Q: What does r2SCAN give for Al₅IrHf (P4/mmm)?
A: The principal EFG component Vzz at the Hf site is -5.44 ×10²¹ V/m², the EFG asymmetry parameter η at the Hf site is 0.00, the abs(CQ) for Hf is 443 MHz and the position of the highest-frequency peak in the hafnium NQR spectrum is 95.0 MHz.

Task: estimate the r²SCAN+U result for NiSnP₂O₈ (P2₁/m).
Answer: principal EFG component Vzz at the Ni site -8.23 ×10²¹ V/m², EFG asymmetry parameter η at the Ni site 0.06, abs(CQ) for Ni 32.2 MHz, position of the highest-frequency peak in the nickel NQR spectrum 16.1 MHz, principal EFG component Vzz at the Sn site 7.16 ×10²¹ V/m² and EFG asymmetry parameter η at the Sn site 1

Task: estimate the r²SCAN+U result for SrCaFeP₂O₈ (P-1).
Answer: principal EFG component Vzz at the Sr site -6.38 ×10²¹ V/m², EFG asymmetry parameter η at the Sr site 0.84, abs(CQ) for Sr 47.1 MHz, position of the highest-frequency peak in the strontium NQR spectrum 7.38 MHz, principal EFG component Vzz at the Ca site -2.39 ×10²¹ V/m² and EFG asymmetry parameter η at the Ca site 0.76

Q: What does r2SCAN give for MnFe6Co2 (C2/m)?
A: The principal EFG component Vzz at the Mn site is -0.25 ×10²¹ V/m², the EFG asymmetry parameter η at the Mn site is 0.06, the abs(CQ) for Mn is 1.99 MHz, the position of the highest-frequency peak in the manganese NQR spectrum is 0.598 MHz, the principal EFG component Vzz at the Co site is 1.38 ×10²¹ V/m² and the EFG asymmetry parameter η at the Co site is 0.31.